| Crystal | Space group | Case | Theory | Remark | Surface energy per unit area [J/m^2] |
|---|---|---|---|---|---|
| MgZnO₂ (100) | Pmma | film thickness 10.6 Å | HSE12 | doubtful: it includes the strain energy of another functional's geometry | 0.87 |
| Mg₂YAu (110) | Cmcm | film thickness 12.1 Å | r2SCAN+SOC | doubtful: it includes the strain energy of another functional's geometry | 1.17 |